Mg10GaAs (Amm2, #38) was studied in PBEsol, where its theoretical band-gap energy equals 0.00 eV.
Within HSE06@PBE, GaInO3 (R3c) (-1.5% biaxial strain in the (0001) plane) is found to have a theoretical band-gap energy of 3.14 eV. When unstrained GaInO3 (β-Ga2O3 type, C2/m) is measured, the band gap is 3.3 eV (approximate).
Within PBEsol, LaPt3B (P6/mmm) (-1.6% biaxial strain in the (0001) plane) is found to have a theoretical band-gap energy of 0.00 eV.
Within LDA, ordered In0.75Ga0.25Sb0.25As0.75 (Pm, #6) is found to have a theoretical band-gap energy of 0.00 eV.
Mg5ZnO6 (Cmmm) (+1% biaxial strain in the (001) plane) was studied in HSE06@PBE, where its theoretical band-gap energy equals 4.62 eV.
Within PBEsol, lead(II) zirconate (PbZrO3) (I4/m, #87) is found to have a theoretical band-gap energy of 2.31 eV.
diindium trioxide (In2O3) (Pnma, #62) was studied in revPBE (remark: doubtful: the gap is so narrow that the bands may be crossed or inverted), where its theoretical band-gap energy equals 0.08 eV. As measured, In2O3 (cubic, Ia-3) has a band gap of 2.8 eV.
ordered Cs0.5Rb0.5I (P4/mmm, #123) was studied in AM05, where its theoretical band-gap energy equals 3.49 eV.
B2 W0.5Mo0.5 (uniaxial [111] strain of -3%) was studied in PBEsol, where its theoretical band-gap energy equals 0.00 eV.
Within HSEsol, diindium monoxide (In2O) (Pn-3m, #224) (at 2 GPa) is found to have a theoretical band-gap energy of 0.00 eV.
BaPbTiSnO6 (F-43m, #216) (uniaxial [001] strain of -2.4%) was studied in HSEsol, where its theoretical band-gap energy equals 4.32 eV.
A sheet of SnGeS2 (on the lattice of SnGeSe2) was studied in PBE0@PBE, where its theoretical band-gap energy equals 2.76 eV.